First-principles data

AlN(0001) with a 3:4 ratio of adsorbed F to top-layer Al, Cl atom (bonded to Zr; one of 2 alike) of intact adsorbed ZrCl4, θ = 1.00 nm⁻² by r2SCAN+rVV10 (remark: the slab has an unscreened polarization field; a bond of the surface opens) -> interatomic distance between bonded Cl and Zr atoms 2.30 Å, height above the topmost non-hydrogen atom of the adsorbate-free surface 2.9 Å